At the hybrid DFT (HSE06) level, In₄PAsSb₂ [Amm2] shows a computed gap between the highest occupied and lowest unoccupied levels of 0.196 eV.
At the DFT-PBEsol level, P substituting for Te (next to 2 Cu) in YCuTe2 [P2/m] (1 in 16) shows a computed gap between the highest occupied and lowest unoccupied levels of 0.000 eV.
According to DFT-PBEsol, an antimony-for-sulfur substitution (Sb_S) (site 1 of 3) in La₃NiInS₇ [P6₃] (1 out of 14) (remark: not the ground state) has a computed gap between the highest occupied and lowest unoccupied levels of 0.000 eV.
At the PBEsol+D3 level, a tin-for-phosphorus substitution (Sn_P) (site 2 of 5) in Ga₅AlP₅Sb [Pmm2] (20% Sn doping) shows a computed gap between the highest occupied and lowest unoccupied levels of 0.000 eV.
At the HISS level, a neutral antimony vacancy (Vac_Sb) (site 1 of 2) in VSb₂Se₄ [C2/m] (28 atoms per supercell) shows a computed gap between the highest occupied and lowest unoccupied levels of 0.672 eV, a M_tot per cell of 9 μ_B and a highest spin magnetic moment among all atomic sites of 2.669 μ_B.
At the hybrid DFT (HSE06) level, a zinc-for-silicon substitution (Zn_Si) in ZrPdSi [Pnma] (25% Zn doping) (remark: doubtful: the cell isn't fully relaxed) shows a computed gap between the highest occupied and lowest unoccupied levels of 0.000 eV.
According to hybrid DFT (HSE06), a mercury-for-indium substitution (Hg_In) in AISe [R3̄m] (1 out of 7) has a computed gap between the highest occupied and lowest unoccupied levels of 0.000 eV.
At the hybrid DFT (HSE06) level, a manganese-for-mercury substitution (Mn_Hg) in zinc-blende mercury(II) selenide (1 out of 16) (remark: doubtful: the moment doesn't fit the electron count, so bands are partly filled on this k-mesh) shows a computed gap between the highest occupied and lowest unoccupied levels of 0.000 eV, a M_tot per cell of 4.75 μ_B and a highest spin magnetic moment among all atomic sites of 4.553 μ_B.
At the hybrid DFT (HSE06) level, Ti substituting for V in Na2NbVS4 [P-6m2] (1 in 4) (remark: doubtful: the k-mesh, or the interpolation on it, may be too coarse) shows a computed gap between the highest occupied and lowest unoccupied levels of 0.000 eV, a M_tot per cell of 0.500 μ_B and a highest spin magnetic moment among all atomic sites of 0.428 μ_B.
According to DFT-PBEsol, AgHg₂AlSe₄ [I4̄2m] has a computed gap between the highest occupied and lowest unoccupied levels of 0.000 eV.
At the DFT-PBEsol level, As substituting for Te (4-fold site) in Sc2Te3 [P-1] (1 in 18) shows a computed gap between the highest occupied and lowest unoccupied levels of 0.000 eV.
At the DFT (LDA) level, a sulfur-for-chlorine substitution (S_Cl) in Sr₃SiCl₂ [C2/m] (1 out of 10) shows a computed gap between the highest occupied and lowest unoccupied levels of 0.000 eV.
At the DFT-PBEsol level, a hydrogen-for-oxygen substitution (H_O) in ferroelectric lithium metaniobate [R3c] (1 out of 24) shows a computed gap between the highest occupied and lowest unoccupied levels of 0.000 eV.
According to rVV10, a neutral native boron interstitial (Bᵢ) in VB₂F₈ [C2/m] (33 atoms per supercell) has a computed gap between the highest occupied and lowest unoccupied levels of 0.591 eV.
According to PBEsol+D3, stannite Cu₂HgSnS₄ has a computed gap between the highest occupied and lowest unoccupied levels of 0.000 eV.
According to HSEsol+SOC, a neutral As-on-P antisite (site 1 of 3) in Nb4AsP3 [Pc] (32-atom cell) (remark: doubtful) has a computed gap between the highest occupied and lowest unoccupied levels of 0.245 eV.